Simulation summary

## Fe2CoNi in Fm-3m, no. 225
r2SCAN results
largest atomic magnetic moment: 3.12 Bohr magnetons
μ_0M_s: 2.23 T
magnitude of the spin polarization at the Fermi level: 79 %
magnetic energy difference ΔE = E_other − EFM (lowest-energy other order): 166 meV per magnetic atom